First-principles data

| formula | system | functional | remark | C_Q (e²qQ/h) of ¹⁷O [MHz] | asymmetry parameter η of the electric field gradient tensor |
|---|---|---|---|---|---|
| amorphous InGaZnO4 | O atom (bonded to 2 In and 2 Ga; 3.08 Å from the defect) at interstitial H (charge +1; as a hydroxyl; nearest metals Zn at 2.2 Å, In at 2.6 Å, Ga at 2.7 Å, In at 2.8 Å and Ga at 2.9 Å) | r2SCAN | such values missed their lab check; a learned potential made the glass | -2.65 | 0.33 |